First-principles data

Compound & Space group & Case & Theory & Remark & Result \\
\hline
RbLi2InCl6 & R-3 & - & r²SCAN+rVV10 & - & volume per atom 27.2 Å³/atom \\
trigonal K2PbSnAs2 & P3m1, No. 156 & - & DFT-PBEsol & - & hole effective mass m_h* harmonically averaged over directions 0.335 m_e; VRH shear modulus G 15.48 GPa; Young's modulus (Voigt–Reuss–Hill average) 38.72 GPa; C11 52.68 GPa; C12 17.39 GPa \\
tetragonal Y3Ag2Ga & P4/mmm, No. 123 & - & SCAN+rVV10 & - & electronic DOS in a window of about ±0.4 eV centered on the Fermi energy 0.599 states/eV per atom \\
Cu3SiTe4 & I-42m & Co substituting for Cu (site 2 of 2), 1 in 12 & DFT (LDA) & doubtful: it includes the strain energy of another functional's geometry & substitution energy E_sub 0.79 eV \\
triclinic In5AlN5As & P1, No. 1 & neutral O interstitial defect (O_i), 24-atom cell, from the pure elements & MACE-MPA-0 (machine-learned potential) & - & formation energy -0.49 eV \\
monoclinic PdNi3 (0 1 0) & C2/m, No. 12 & 7.7 Å film & DFT (LDA) & doubtful: it includes the strain energy of another functional's geometry & E_surf 2.86 J/m2 \\
TaAlN2 & P3m1 & (11-20) surface, 9.3 Å film & AM05 & doubtful: it includes the strain energy of another functional's geometry & E_surf 1.35 J/m2 \\
trigonal In2ZrF6 & P-3m1, No. 164 & Tl-on-In substitution (Tl_In), 25% Tl & DFT (LDA) & - & computed widest DOS gap near the Fermi level E_F 3.273 eV; computed E_gap (HOMO-LUMO) 3.273 eV \\
WCoPt & Imm2 & (110) surface, 10.9 Å film & DFT-PBEsol & - & electronic DOS in a window of about ±0.2 eV centered on the Fermi energy 0.936 states/eV per atom \\
tetragonal TaNi6In & P4/mmm, No. 123 & Ag-on-Ni substitution (Ag_Ni) (next to 2 In, 8 Ni and 2 Ta), 1 in 24 & DFT-PBEsol & - & substitution energy E_sub 1.25 eV \\
hexagonal TlInSb4 & P6/mmm, No. 191 & neutral Sb on the Tl site (Sb_Tl), 36-atom cell & DFT-PBEsol & - & electronic DOS in a window of about ±0.4 eV centered on the Fermi energy 0.521 states/eV per atom \\
triclinic La6CoRhC8 & P-1, No. 2 & - & DFT-PBEsol & - & enthalpy of formation -0.27 eV/atom \\